First-principles data

Compound  Symmetry  System  Theory  Remark  Result
m-hafnia  -  Sc substitutional on Hf, charge 0, spin 1/2, about C1 symmetry, nucleus: O with 3 Hf at 2.04 to 2.19 Å, 2.7 Å from the atom with the most spin  DD-PBE0 on HSE06 geometries  a lower, rearranged state exists  isotropic ¹⁷O hyperfine coupling a -10.3 MHz; axial ¹⁷O hyperfine coupling b (A∥ = a + 2b) -10.2 MHz; net spin on the atom (in its Voronoi cell) 0.058 electrons
alpha-aluminum oxide  #167  Cu substitutional on Al, charge 0, spin 1, about C3 symmetry, nucleus: O with 3 Al at 1.86 to 1.97 Å and 1 Cu at 2.00 Å, 2.0 Å from the atom with the most spin, mean of 3 alike  DD-PBE0 on HSE06 geometries  -  isotropic ¹⁷O hyperfine coupling a -25.9 MHz; axial ¹⁷O hyperfine coupling b (A∥ = a + 2b) -13.2 MHz; quadrupole coupling eQVzz/h of ¹⁷O 2.88 MHz; net spin on the atom (in its Voronoi cell) 0.139 electrons
alpha-quartz silica  #154  N-H pair (N_O–H_i), charge -1, spin 1/2, about C1 symmetry, nucleus: O with 2 Si at 1.60 to 1.69 Å, 2.87 Å from the atom with the most spin  r2SCAN on HSE06 geometries  this charge is never the stable one; in a test radical the isotropic part was over 25% off the all-electron value  isotropic ¹⁷O hyperfine coupling a -119 MHz; axial ¹⁷O hyperfine coupling b (A∥ = a + 2b) -12.6 MHz
IGZO  #10  Al-vacancy pair (Al_Zn–v_Zn), Ga and Zn ordered in rows, charge 0, spin 1/2, about C1 symmetry, nucleus: O with 1 Ga at 1.90 Å and 1 Zn at 2.00 Å, with the most spin  HSE06 hybrid DFT  this charge is never the stable one  isotropic ¹⁷O hyperfine coupling a -46.1 MHz; axial ¹⁷O hyperfine coupling b (A∥ = a + 2b) -125 MHz; quadrupole coupling eQVzz/h of ¹⁷O -13.5 MHz; field-gradient asymmetry η 0.37; net spin on the atom (in its Voronoi cell) 0.837 electrons; net s spin on the atom (in its PAW sphere) 0.012 electrons
beta-gallium(III) oxide  #12  Fe substitutional on Ga, charge +1, spin 2, on the Ga site with 6 O at a mean 2.00 Å, about C1 symmetry, nucleus: O with 1 Fe at 1.84 Å and 2 Ga at 1.90 to 2.06 Å, 1.84 Å from the atom with the most spin  r2SCAN on HSE06 geometries  the ground state is unsure; in a test radical the isotropic part was over 25% off the all-electron value  isotropic ¹⁷O hyperfine coupling a -9.04 MHz; axial ¹⁷O hyperfine coupling b (A∥ = a + 2b) 3.49 MHz
HZO  #7  Ti substitutional on Hf, polar orthorhombic phase, Hf and Zr in alternate (001) planes, charge +1, spin 1/2, about C1 symmetry, nucleus: O with 1 Hf at 2.13 Å, 1 Ti at 2.14 Å, 1 O at 2.29 Å and 1 Zr at 2.29 Å, with the most spin  HSE06 hybrid DFT  a lower, rearranged state exists  isotropic ¹⁷O hyperfine coupling a -59.1 MHz; axial ¹⁷O hyperfine coupling b (A∥ = a + 2b) -94.6 MHz; quadrupole coupling eQVzz/h of ¹⁷O -9.41 MHz; field-gradient asymmetry η 0.07; net spin on the atom (in its Voronoi cell) 0.607 electrons; net s spin on the atom (in its PAW sphere) 0.012 electrons
bixbyite indium(III) oxide  -  Ti-O pair (Ti_In–O_i), charge 0, spin 1/2, on the In site with 6 O at a mean 2.19 Å, about C1 symmetry, nucleus: O with 1 Ti at 2.10 Å, 3 In at 2.12 to 2.23 Å and 1 O at 2.40 Å, 2.4 Å from the atom with the most spin  r2SCAN on HSE06 geometries  this charge is never the stable one; in a test radical the isotropic part was over 25% off the all-electron value  isotropic ¹⁷O hyperfine coupling a -12.6 MHz; axial ¹⁷O hyperfine coupling b (A∥ = a + 2b) -6.61 MHz
rutile germania  #136  N substitutional on O, charge 0, spin 1/2, about C2v symmetry, nucleus: O with 3 Ge at 1.87 to 1.91 Å, 2.69 Å from the atom with the most spin, mean of 4 alike  PBEsol on HSE06 geometries  -  isotropic ¹⁷O hyperfine coupling a -1.11 MHz; axial ¹⁷O hyperfine coupling b (A∥ = a + 2b) -3.72 MHz; quadrupole coupling eQVzz/h of ¹⁷O 7.46 MHz; net spin on the atom (in its Voronoi cell) 0.019 electrons
monoclinic ZrO2  P21/c  Fe on Zr's site, charge +1, spin 5/2, about C1 symmetry, nucleus: O with 1 Fe at 2.07 Å and 3 Zr at 2.11 to 2.24 Å, 2.07 Å from the atom with the most spin  DD-PBE0 on HSE06 geometries  -  isotropic ¹⁷O hyperfine coupling a -13.3 MHz; axial ¹⁷O hyperfine coupling b (A∥ = a + 2b) -3.42 MHz; quadrupole coupling eQVzz/h of ¹⁷O -1.87 MHz; net spin on the atom (in its Voronoi cell) 0.117 electrons
B1 magnesium oxide  -  missing Mg atom, charge +1, spin 3/2, about C2v symmetry, nucleus: O with 5 Mg at 2.01 to 2.05 Å, 3.07 Å from the atom with the most spin  HSE06 hybrid DFT  HSE06, which gave the structure, may spread the hole too far  isotropic ¹⁷O hyperfine coupling a -1.21 MHz; axial ¹⁷O hyperfine coupling b (A∥ = a + 2b) 1.39 MHz; net spin on the atom (in its Voronoi cell) 0.045 electrons; net s spin on the atom (in its PAW sphere) 0.001 electrons; net p spin on the atom (in its PAW sphere) 0.041 electrons
diamond cubic Si  Fd-3m  N on Si's site next to interstitial O, charge 0, spin 1/2, about C1 symmetry, nucleus: O with 2 Si at 1.62 to 1.64 Å, part of the defect, 3.65 Å from the atom with the most spin  HSE06 hybrid DFT  -  isotropic ¹⁷O hyperfine coupling a -2.04 MHz; axial ¹⁷O hyperfine coupling b (A∥ = a + 2b) -0.74 MHz; quadrupole coupling eQVzz/h of ¹⁷O -5.11 MHz; field-gradient asymmetry η 0.31; net spin on the atom (in its Voronoi cell) 0.008 electrons; net p spin on the atom (in its PAW sphere) 0.003 electrons
hafnon (hafnium silicate)  -  missing O atom, charge -3, spin 1/2, about Cs symmetry, nucleus: O with 1 Si at 1.63 Å and 2 Hf at 2.12 to 2.25 Å, 3.73 Å from the atom with the most spin, mean of 2 alike  r2SCAN on HSE06 geometries  the state is in doubt; in a test radical the isotropic part was over 25% off the all-electron value  isotropic ¹⁷O hyperfine coupling a -6.70 MHz; axial ¹⁷O hyperfine coupling b (A∥ = a + 2b) -1.31 MHz
sinoite (disilicon dinitride oxide)  -  O-H pair (O_N–H_i), charge -1, spin 1/2, about C1 symmetry, nucleus: O with 2 Si at 1.63 Å, part of the defect, 3.88 Å from the atom with the most spin  HSE06 hybrid DFT  this charge is never the stable one  isotropic ¹⁷O hyperfine coupling a -2.75 MHz; axial ¹⁷O hyperfine coupling b (A∥ = a + 2b) -0.36 MHz; quadrupole coupling eQVzz/h of ¹⁷O -5.25 MHz; field-gradient asymmetry η 0.27; net spin on the atom (in its Voronoi cell) 0.002 electrons; net p spin on the atom (in its PAW sphere) 0.001 electrons
β-silicon nitride  -  O-O pair (O_i–O_i), charge -1, spin 1/2, about C1 symmetry, nucleus: O with 2 Si at 1.59 to 1.79 Å, part of the defect, 2.64 Å from the atom with the most spin  DD-PBE0 on HSE06 geometries  -  isotropic ¹⁷O hyperfine coupling a 0.75 MHz; axial ¹⁷O hyperfine coupling b (A∥ = a + 2b) 0.21 MHz; quadrupole coupling eQVzz/h of ¹⁷O 4.42 MHz; net spin on the atom (in its Voronoi cell) -0.004 electrons
2H-aluminum nitride  -  O-vacancy pair (O_N–v_N), charge +1, spin 1/2, about Cs symmetry, nucleus: O with 4 Al at 1.90 to 1.99 Å, part of the defect, 1.99 Å from the atom with the most spin  PBEsol on HSE06 geometries  -  isotropic ¹⁷O hyperfine coupling a -112 MHz; axial ¹⁷O hyperfine coupling b (A∥ = a + 2b) -7.34 MHz; quadrupole coupling eQVzz/h of ¹⁷O 0.71 MHz; net spin on the atom (in its Voronoi cell) 0.071 electrons
anatase (titanium dioxide)  -  missing Ti atom, charge 0, spin 1, about C1 symmetry, nucleus: O with 3 Ti at 1.94 to 1.97 Å, 2.86 Å from the atom with the most spin  DD-PBE0 on HSE06 geometries  the state is in doubt  isotropic ¹⁷O hyperfine coupling a -1.52 MHz; axial ¹⁷O hyperfine coupling b (A∥ = a + 2b) -1.14 MHz; quadrupole coupling eQVzz/h of ¹⁷O -1.00 MHz; net spin on the atom (in its Voronoi cell) 0.011 electrons
wurtzite zinc oxide  #186  Cr substitutional on Zn, charge +2, spin 1, about C3v symmetry, nucleus: O with 1 Cr at 1.78 Å and 3 Zn at 2.11 to 2.13 Å, 1.78 Å from the atom with the most spin, mean of 3 alike  HSE06 hybrid DFT  -  isotropic ¹⁷O hyperfine coupling a 1.14 MHz; axial ¹⁷O hyperfine coupling b (A∥ = a + 2b) 4.38 MHz; quadrupole coupling eQVzz/h of ¹⁷O -2.29 MHz; field-gradient asymmetry η 0.25; net spin on the atom (in its Voronoi cell) 0.017 electrons
zircon-type ZrSiO4  -  missing Zr atom, charge +1, spin 1/2, about C1 symmetry, nucleus: O with 2 O at 1.42 to 1.43 Å, part of the defect, 2.97 Å from the atom with the most spin  PBEsol on HSE06 geometries  the state is in doubt  isotropic ¹⁷O hyperfine coupling a 0.03 MHz; axial ¹⁷O hyperfine coupling b (A∥ = a + 2b) -2.59 MHz; quadrupole coupling eQVzz/h of ¹⁷O 23.8 MHz; net spin on the atom (in its Voronoi cell) 0.013 electrons